Simulation summary

We ran r2SCAN ΔSCF on Ti-site Bi (Bi_Ti) in anatase (titanium dioxide) (charge -1, atom: Bi with 6 O at 2.17 to 2.30 Å, part of the defect) (remark: such values missed their lab check, which had only other elements; the frozen core may make Bi's shifts too large) and found that its Bi 4f core-level binding energy shift relative to substitutional Bi on the Ti site in charge state +1 is -1.10 eV, its Bi 4f initial-state CLS vs. Bi_Ti (q = +1) is -1.15 eV and its final-state relaxation contribution to the Bi 4f BE shift (reference: Bi on the Ti sublattice at charge +1) is 0.05 eV.